* antipolar orthorhombic (Pbca) Hf0.5Zr0.5O2 with Si on 6.25% of the cation sites, clamped to the polar phase's (001) plane at 0% biaxial strain, in its own lowest orientation, one quasi-random Hf15Zr15Si2O64 cell: r²SCAN+rVV10 mean qB(Si) 3.26 e, mean qB(Hf) 2.73 e, mean qB(Zr) 2.69 e, mean qB(O) -1.37 e
* monoclinic HfO2, space group P21/c, with Si substituted on 6.25% of the cation sublattice, polar-phase (111) in-plane lattice, ε∥ = 0%, this phase in its lowest-energy epitaxial orientation, single quasirandom Hf30Si2O64 supercell: r²SCAN+rVV10 (remark: the monoclinic phase is strongly distorted) mean qB(Si) 3.30 e, mean qB(Hf) 2.73 e, mean qB(O) -1.38 e
* monoclinic (P21/c) ZrO2 with Si on 6.25% of the cation sites, clamped to the polar phase's (111) plane at +3% biaxial strain, in its own lowest orientation, one quasi-random Zr30Si2O64 cell: r²SCAN+rVV10 mean qB(Si) 3.28 e, mean qB(Zr) 2.68 e, mean qB(O) -1.36 e